Simulation summary

Task: estimate the r2SCAN meta-GGA result for Hf₄Ta₂C₃N₂ (R3̄m, No. 166).
Answer: density 13.72 g/cm³, energy above competing phases 13 meV/atom, cohesive energy 8.03 eV/atom and states at Fermi level 0.22 per eV per atom

Q: What does r2SCAN+rVV10 give for FeP₃N₆ (P4₂/nmc, No. 137)?
A: The density is 3.65 g/cm³, the energy above competing phases is -25 meV/atom and the cohesive energy is 4.87 eV/atom.

Q: What does r2SCAN+rVV10 give for VNi₃P₃ (P2₁/m, No. 11)?
A: The density is 6.33 g/cm³, the energy above competing phases is 56 meV/atom, the cohesive energy is 4.92 eV/atom and the states at Fermi level is 0.42 per eV per atom.

Q: What does r2SCAN meta-GGA give for CaHg₃As₆O₁₈Br₂ (P1, No. 1)?
A: The density is 5.72 g/cm³, the energy above competing phases is 11 meV/atom and the cohesive energy is 3.79 eV/atom.

Q: What does r2SCAN meta-GGA give for AuGeNbO₅ (P3, No. 143)?
A: The density is 7.66 g/cm³, the energy above competing phases is 86 meV/atom and the cohesive energy is 5.37 eV/atom.

Task: estimate the r2SCAN+rVV10 result for Hg3Cd4Te6I2 (Cm).
Answer: density 6.44 g/cm³, energy above competing phases 30 meV/atom and cohesive energy 2.08 eV/atom

Q: What does r2SCAN meta-GGA give for B2 RuGa?
A: The density is 10.52 g/cm³, the energy above competing phases is 7 meV/atom, the cohesive energy is 4.88 eV/atom and the states at Fermi level is 0.88 per eV per atom.

Task: estimate the r2SCAN+U+rVV10 result for Mn(NH₂)₂ (P4₂/nmc, No. 137).
Answer: density 2.34 g/cm³ and energy above competing phases -21 meV/atom

Task: estimate the r2SCAN+U result for Ti₃SiO₈ (P2₁/c, No. 14).
Answer: density 4.25 g/cm³

Task: estimate the r2SCAN+rVV10 result for Bi₂Ge₂S₅ (Pm, No. 6).
Answer: density 5.75 g/cm³, energy above competing phases 36 meV/atom and cohesive energy 3.53 eV/atom

Task: estimate the r2SCAN+rVV10 result for ordered AlTe₀.₅Se₀.₅ (P6₃mc, No. 186).
Answer: density 3.85 g/cm³, energy above competing phases 49 meV/atom and cohesive energy 3.77 eV/atom

Task: estimate the r2SCAN meta-GGA result for Ag₂IrWO₆ (R3, No. 146).
Answer: density 8.43 g/cm³, energy above competing phases 129 meV/atom, cohesive energy 4.93 eV/atom and states at Fermi level 0.14 per eV per atom